Relaxed structures from a DFT study of a neutral Sb atom on N's site in H-covered GaN(0001)-2×2 with N adatoms

They can include metastable forms and reference structures, such as a clean host or a free molecule. Learned potentials proposed many of the starting structures, and made any amorphous part.

A slab (B3F9Ga60H15N62Sb), relaxed in r2SCAN+rVV10 with the first 45 atoms held:
150
Lattice="11.0051 0 0 -5.5026 9.5307 0 0 0 27.5" pbc="T T F"
F 0.544 0.077 6
F 2.546 1.078 6
F 7.915 2.021 6
F 6.047 3.254 6
F 8.049 4.255 6
F 2.412 5.198 6
F 0.545 6.431 6
F 2.546 7.432 6
F -3.091 8.375 6
B 1.834 0 6.457
B 7.337 3.177 6.457
B 1.834 6.354 6.457
H 7.337 0 6.987
H -0.917 1.588 6.987
H 4.586 1.588 6.987
H 1.834 3.177 6.987
H -0.917 4.765 6.987
H 4.585 4.765 6.987
H -3.668 6.354 6.987
H -0.917 7.942 6.987
H 4.585 7.942 6.987
N 1.834 0 7.997
N 7.337 0 7.997
N -0.917 1.588 7.997
N 4.586 1.588 7.997
N 1.834 3.177 7.997
N 7.337 3.177 7.997
N -0.917 4.765 7.997
N 4.585 4.765 7.997
N -3.668 6.354 7.997
N 1.834 6.354 7.997
N -0.917 7.942 7.997
N 4.585 7.942 7.997
Ga 3.668 0 8.635
Ga 9.171 0 8.635
Ga 0.917 1.588 8.635
Ga 6.42 1.588 8.635
Ga -1.834 3.177 8.635
Ga 3.668 3.177 8.635
Ga 0.917 4.765 8.635
Ga 6.42 4.765 8.635
Ga -1.834 6.354 8.635
Ga 3.668 6.354 8.635
Ga -4.585 7.942 8.635
Ga 0.917 7.942 8.635
N 0.881 1.542 10.539
N 3.731 3.175 10.523
N 0.878 4.813 10.53
N 3.666 0.014 10.604
N 6.428 1.586 10.59
N -1.814 3.178 10.604
N 6.426 4.767 10.597
N 3.664 6.338 10.605
N -1.839 6.366 10.582
N 6.405 7.93 10.589
N 0.903 7.955 10.597
N 3.666 9.519 10.581
Ga 1.834 3.181 10.919
Ga 7.337 0.002 11.248
Ga 7.35 3.173 11.248
Ga -3.67 6.358 11.248
Ga 4.602 1.59 11.265
Ga 10.076 1.576 11.27
Ga -0.925 4.78 11.265
Ga 4.596 4.761 11.274
Ga 1.823 6.361 11.257
Ga 4.578 7.929 11.259
Ga -0.929 7.954 11.264
Ga -3.677 9.514 11.254
N 7.347 0.006 13.197
N 4.704 1.537 13.219
N 9.973 1.513 13.229
N 7.374 3.168 13.216
N -1.023 4.844 13.218
N 4.691 4.808 13.232
N -3.667 6.365 13.197
N 1.817 6.468 13.223
N 4.567 7.913 13.215
N -0.946 7.97 13.225
N -3.677 9.395 13.221
Sb 1.854 3.207 13.276
Ga 6.507 4.779 13.849
Ga 0.887 8.023 13.849
Ga 3.659 0.038 13.899
Ga 6.499 1.571 13.891
Ga -1.8 3.19 13.899
Ga 3.655 6.335 13.897
Ga -1.891 6.413 13.896
Ga 6.376 7.862 13.895
Ga 3.62 9.452 13.899
Ga 0.724 1.252 13.983
Ga 4.085 3.156 14.068
Ga 0.692 5.116 14.062
N 6.436 4.766 15.778
N 0.909 7.957 15.778
N 3.678 0.033 15.869
N 0.875 1.516 15.877
N 6.414 1.585 15.86
N -1.812 3.202 15.869
N -1.835 6.347 15.862
N 3.674 6.365 15.87
N 6.386 7.926 15.864
N 3.67 9.494 15.866
N 3.768 3.149 15.987
N 0.843 4.838 15.983
Ga 1.824 3.16 16.406
Ga 10.07 1.579 16.504
Ga 7.333 3.192 16.46
Ga 4.637 4.795 16.512
Ga 7.326 6.337 16.472
Ga 1.832 6.413 16.512
Ga -0.903 7.948 16.46
Ga -3.669 9.511 16.504
Ga 1.823 9.514 16.472
Ga 4.582 7.937 16.61
Ga 4.618 1.559 16.674
Ga -0.959 4.78 16.673
N 1.816 3.148 18.324
N 1.82 0.028 18.4
N -0.887 1.591 18.4
N 7.314 3.214 18.366
N 4.646 4.79 18.41
N 7.319 6.321 18.374
N 1.824 6.419 18.409
N -0.875 7.942 18.366
N 1.813 9.5 18.374
N 4.592 1.578 18.832
N -0.931 4.767 18.832
N 4.587 7.947 18.835
Ga 0.925 1.604 19.091
Ga 3.582 3.323 19.12
Ga 1.085 4.764 19.121
Ga 6.439 4.768 19.127
Ga 0.908 7.961 19.127
Ga 9.084 0.142 19.161
Ga 6.587 1.592 19.155
Ga 9.077 3.034 19.166
Ga 3.589 6.218 19.181
Ga -1.916 6.501 19.154
Ga -4.42 7.938 19.162
Ga -1.912 9.378 19.166
N 8.234 1.591 20.374
N 2.737 4.742 20.353
N -2.74 7.927 20.374
H 0.944 1.638 20.668
H 6.48 4.76 20.702
H 0.882 7.992 20.702
H 8.219 1.594 21.389
H 2.72 4.712 21.369
H -2.729 7.915 21.39
